Calculated properties

| crystal | space group | system | theory | remark | result |
|---|---|---|---|---|---|
| amorphous In-Ga-Zn oxide (In:Ga:Zn = 2:1:1) | - | O atom (bonded to 2 In and 1 Ga; 3.75 Å from the defect) at an O vacancy holding two H (charge +2; as one H on metal and a hydroxyl; the missing O was bonded to 1 In, 1 Ga and 2 Zn; nearest metals In at 1.8 Å, Zn at 2.0 Å, Zn at 2.2 Å, Ga at 2.4 Å and Zn at 3.6 Å) | HSE06 on r2SCAN geometries | such values missed their lab check; a learned potential made the glass | ¹⁷O quadrupole coupling constant (C_Q) 6.03 MHz |
| adatom of O on free-standing monolayer WSe2 (2H) under 2% biaxial compression | - | - | r2SCAN+rVV10 | - | lowest-energy charge state for a mid-gap Fermi level 0.00 e |
| non-crystalline InGaZnO<sub>4</sub> formed by cooling at 270 kelvin per picosecond | - | O atom (bonded to 2 In and 1 Ga at 1.82 to 2.09 Å), quenched structure 8, no defects | LAK on r2SCAN geometries | such values missed their lab check; a learned potential made the glass | ¹⁷O quadrupole coupling constant (C_Q) 5.35 MHz |
| thermal ALD of Mo on Mo(110) from Mo(PhEt)2, then O2, then H2 | - | doses: 10 Pa for 2 s then 100 Pa for 10 s then 100 Pa for 10 s, with 5 s purges, PhEt: ethylbenzene | a mean-field microkinetic model on rev-vdW-DF2 (worse than guessing on published processes) | this model missed its lab check; the model has no sink for the precursor's carbon, so any that stays limits growth; no sign that the precursor is stable; saturation is unsure, as dense layers rebuild the surface; rests on which adsorbates are assumed to crowd each other; the precursor may go on decomposing, so the real window may end far lower; the film may be impure; by-products leave only because the model's crowding weakens their binding | upper edge of the ALD window within the scanned range of 50 to 400 °C 400 °C |
| non-crystalline SiO<sub>2</sub> with free OH at an areal density of 1.4 nm⁻² | - | etch step (*O)3Si(OH) + HF(g) + H2O(g) → (*O)3SiF + H2O(g) + H2O(g) (HF replacing OH, with H2O as the proton's relay), four-coordinate Si site, Si-O = 1.62/1.64/1.64/1.66 Å in the initial state, 1.62 Å bond dissociates, 1.45 nm² periodic cell | RPBE//r2SCAN+rVV10 | r2SCAN+rVV10 missed its lab check on barriers; one patch of a glass that a learned potential made; one site of one small amorphous model; other bonds change too; the surface is metastable, as it has a lower form | barrier height relative to the separated reactants 0.46 eV; reverse barrier from the adsorbed products 0.66 eV; effective barrier (largest energy rise from an earlier to a later state along the pathway, including desorption) 0.52 eV |
| the reaction Ru(tmm)(CO)3* + O* → Ru(tmm)(CO)2* + CO2* on Ru(0001) | - | tmm: trimethylenemethane | RPBE//rev-vdW-DF2 | only an estimate, as no saddle converged | E<sub>a</sub> relative to separately adsorbed reactants 1.56 eV |
| adsorption structure of BH<sub>3</sub> on bare, non-hydroxylated m-ZrO<sub>2</sub>(-111) | - | intact molecule, surface coverage 0.75 nm^-2 | HSE06-D3//r2SCAN+rVV10 | not checked against measurements | E<sub>ads</sub> (vs. ½ B<sub>2</sub>H<sub>6</sub>) -1.46 eV |
| V_O with added H near the a-HfO<sub>2</sub>/a-In<sub>3</sub>GaZn<sub>2</sub>O<sub>8</sub> interface | - | 0.5 Å from interface 1 on the amorphous In<sub>3</sub>GaZn<sub>2</sub>O<sub>8</sub> side | DFT-HSE06 | one site in one model; the passivant doesn't stay bonded at the defect; this method missed its lab check | E(+3/+1) − E<sub>V</sub>, with E<sub>V</sub> of amorphous In<sub>3</sub>GaZn<sub>2</sub>O<sub>8</sub> 1.63 eV |
| clean Cu(111) compared with amorphous SiO<sub>2</sub> with an OH density of 4.1 nm⁻² | - | initial uptake of tetrakis(dimethylamido)hafnium after the inhibitor benzotriazole (100 Pa; a full layer wherever it stays), P<sub>prec</sub> = 10 Pa | transition-state theory on optB88-vdW//r2SCAN+rVV10 (no better than guessing on published processes) | r2SCAN+rVV10 missed its lab check on sticking probabilities; first steps on ideal surfaces, not a film's selectivity; one patch of a glass that a learned potential made; the slab has a lower form; this approach missed its lab check on selectivity; uptake on Cu(111) is rough; uptake on SiO2 may be too low | log10 of the uptake rate ratio of Cu(111) to SiO<sub>2</sub> at 250 °C -31.6; log10 of the uptake rate ratio of Cu(111) to SiO<sub>2</sub> at 350 °C -26.6 |
| the gas-phase reaction Ti(NMe2)4 + HF → TiF(NMe2)3 + HNMe2 | - | - | ωB97M-V//PBE0-D3(BJ) | not checked against measurements | reaction enthalpy change, ΔH<sub>rxn</sub> (298 K) -113.5 kJ mol⁻¹; ΔG<sub>r</sub> at 298 K and 1 bar -122 kJ mol⁻¹; ΔG<sub>r</sub> at 500 K and 1 bar -129 kJ mol⁻¹; ΔG<sub>r</sub> at 700 K and 1 bar -135 kJ mol⁻¹ |
| beta-Si3N4 | P63/m | Zn on Si's site, charge -2, no free-carrier scattering, 1e20 defects/cm³, averaged over directions | r2SCAN + T-matrix and Boltzmann transport | this method missed its lab check on dopants that give free carriers; the defect's scattering is probably a little low; may not be converged in the phonon mesh; this method makes the pure crystal's conductivity far too high; a defect's relative effect may be much too large | lattice thermal conductivity suppression (1 − κ<sub>L</sub>/κ<sub>L</sub>,0) at 300 K 62 % |
| gaseous MoSCl4 | - | name: tetrachlorosulfidomolybdenum | binary-encounter-Bethe (BEB) theory on Hartree-Fock orbitals with an ωB97M-V threshold | not checked against measurements; Hartree-Fock's electronic state may differ from DFT's | electron-impact total ionization cross section (TICS) at 12 eV 0.471 Å²; electron-impact total ionization cross section (TICS) at 15 eV 2.44 Å²; electron-impact total ionization cross section (TICS) at 20 eV 7.27 Å²; electron-impact total ionization cross section (TICS) at 30 eV 13.5 Å²; electron-impact total ionization cross section (TICS) at 50 eV 18.5 Å²; electron-impact total ionization cross section (TICS) at 70 eV 19.4 Å² |